DFT results

iron-cobalt-yttrium glass (68 at.% Fe, 19 at.% Co and 13 at.% Y) by r²SCAN (remark: a learned potential made the glass; the density missed its lab check) → mean coordination by solid-angle shells 12.370, mean bond length by solid-angle shells 2.70 Å
zirconium-platinum-nickel-phosphorus glass (57 at.% Zr, 13 at.% Pt, 12 at.% Ni and 18 at.% P) by r²SCAN (remark: a learned potential made the glass; the density missed its lab check) → mean coordination by solid-angle shells 11.620, mean bond length by solid-angle shells 2.974 Å
cobalt-iron-hafnium-boron glass (47 at.% Co, 13 at.% Fe, 13 at.% Hf and 27 at.% B) by r²SCAN (remark: a learned potential made the glass; the density missed its lab check) → mean coordination by solid-angle shells 11.620, mean bond length by solid-angle shells 2.458 Å
iron-yttrium-boron glass (62 at.% Fe, 25 at.% Y and 13 at.% B) by r²SCAN (remark: a learned potential made the glass; the density missed its lab check) → mean coordination by solid-angle shells 11.530, mean bond length by solid-angle shells 2.756 Å
iron-nickel-zirconium glass (69 at.% Fe, 21 at.% Ni and 10 at.% Zr) by r²SCAN (remark: a learned potential made the glass; the density missed its lab check) → mean coordination by solid-angle shells 12.520, mean bond length by solid-angle shells 2.629 Å
amorphous titanium-tungsten-cobalt-nitrogen (28 at.% Ti, 28 at.% W, 27 at.% Co and 17 at.% N) by r²SCAN (remark: a learned potential made the glass; the density missed its lab check) → mean coordination by solid-angle shells 11.350, mean bond length by solid-angle shells 2.642 Å
amorphous Co81Ta19 by r²SCAN (remark: a learned potential made the glass; the density missed its lab check) → mean coordination by solid-angle shells 12.505, mean bond length by solid-angle shells 2.589 Å
iron-hafnium-cobalt-boron glass (66 at.% Fe, 9 at.% Hf, 8 at.% Co and 17 at.% B) by r²SCAN (remark: a learned potential made the glass; the density missed its lab check) → mean coordination by solid-angle shells 12.085, mean bond length by solid-angle shells 2.534 Å
zirconium-tantalum-boron glass (60 at.% Zr, 14 at.% Ta and 26 at.% B) by r²SCAN (remark: a learned potential made the glass; the density missed its lab check) → mean coordination by solid-angle shells 11.637, mean bond length by solid-angle shells 2.937 Å
cobalt-yttrium-iron glass (60 at.% Co, 22 at.% Y and 18 at.% Fe) by r²SCAN (remark: a learned potential made the glass; the density missed its lab check) → mean coordination by solid-angle shells 12.165, mean bond length by solid-angle shells 2.761 Å
iron-chromium-zirconium-phosphorus glass (53 at.% Fe, 18 at.% Cr, 9 at.% Zr and 20 at.% P) by r²SCAN (remark: a learned potential made the glass) → mean coordination by solid-angle shells 11.907, mean bond length by solid-angle shells 2.64 Å
cobalt-yttrium-iron-boron glass (45 at.% Co, 18 at.% Y, 10 at.% Fe and 27 at.% B) by r²SCAN (remark: a learned potential made the glass; the density missed its lab check) → mean coordination by solid-angle shells 11.350, mean bond length by solid-angle shells 2.573 Å
nickel-tantalum-phosphorus glass (76 at.% Ni, 10 at.% Ta and 14 at.% P) by r²SCAN (remark: a learned potential made the glass; the density missed its lab check) → mean coordination by solid-angle shells 11.927, mean bond length by solid-angle shells 2.507 Å
iron-hafnium-boron glass (64 at.% Fe, 19 at.% Hf and 17 at.% B) by r²SCAN (remark: a learned potential made the glass; the density missed its lab check) → mean coordination by solid-angle shells 12.025, mean bond length by solid-angle shells 2.596 Å
cobalt-yttrium-boron glass (68 at.% Co, 22 at.% Y and 10 at.% B) by r²SCAN (remark: a learned potential made the glass; the density missed its lab check) → mean coordination by solid-angle shells 11.540, mean bond length by solid-angle shells 2.69 Å
nickel-iridium-calcium glass (61 at.% Ni, 34 at.% Ir and 5 at.% Ca) by r²SCAN (remark: a learned potential made the glass; the density missed its lab check) → mean coordination by solid-angle shells 11.793, mean bond length by solid-angle shells 2.602 Å
cobalt-iron-niobium-boron glass (51 at.% Co, 23 at.% Fe, 15 at.% Nb and 11 at.% B) by r²SCAN (remark: a learned potential made the glass; the density missed its lab check) → mean coordination by solid-angle shells 12.173, mean bond length by solid-angle shells 2.534 Å
cobalt-zirconium-tantalum glass (83 at.% Co, 10 at.% Zr and 7 at.% Ta) by r²SCAN (remark: a learned potential made the glass; the density missed its lab check) → mean coordination by solid-angle shells 12.465, mean bond length by solid-angle shells 2.61 Å
amorphous Co62P24Y8Si6 by r²SCAN (remark: a learned potential made the glass; the density missed its lab check) → mean coordination by solid-angle shells 11.215, mean bond length by solid-angle shells 2.553 Å
amorphous Cu38Pt29Y21Zr12 by r²SCAN (remark: a learned potential made the glass; the density missed its lab check) → mean coordination by solid-angle shells 11.533, mean bond length by solid-angle shells 2.893 Å
cobalt-zirconium-boron glass (67 at.% Co, 7 at.% Zr and 26 at.% B) by r²SCAN (remark: a learned potential made the glass; the density missed its lab check) → mean coordination by solid-angle shells 11.885, mean bond length by solid-angle shells 2.421 Å
amorphous Co86Y14 by r²SCAN (remark: a learned potential made the glass; the density missed its lab check) → mean coordination by solid-angle shells 12.185, mean bond length by solid-angle shells 2.658 Å
cobalt-zirconium-boron glass (69 at.% Co, 13 at.% Zr and 18 at.% B) by r²SCAN (remark: a learned potential made the glass; the density missed its lab check) → mean coordination by solid-angle shells 12.030, mean bond length by solid-angle shells 2.517 Å
amorphous Zr3B2 by r²SCAN (remark: a learned potential made the glass; the density missed its lab check) → mean coordination by solid-angle shells 11.090, mean bond length by solid-angle shells 2.813 Å